1. reaction Mo(C6H6)2* → Mo(cyclo[CCHCHCHCHCH])(C6H6)* + H* on Mo(110) precovered with 11.4 O per nm², in-plane cell area 1.75 nm²: r2SCAN+rVV10//rev-vdW-DF2 (remark: the same calculation in rev-vdW-DF2 missed its lab check on clean surfaces' barriers; the layer has a lower arrangement that the search missed; the barrier may be too high, as the path starts above the reactants' lowest state; the layer rearranges into a higher form than its reference, and a lower one may exist; it binds differently on the clean surface; the clean surface's cell may differ in width) transition-state energy relative to that on the clean surface, both referenced to the gas phase 0.67 eV
2. reaction Ru(dmbd)(CO)3* + O* → Ru(CH3C(CH)C(CH2)CH3)(CO)3* + OH* on Ru(0001) precovered with 5.0 O per nm², 1.59 nm² cell, dmbd: 2,3-dimethylbutadiene: rev-vdW-DF2 (remark: this method missed its lab check on clean surfaces' barriers; the clean surface's cell may differ in width) transition-state energy relative to that on the clean surface, both referenced to the gas phase 0.86 eV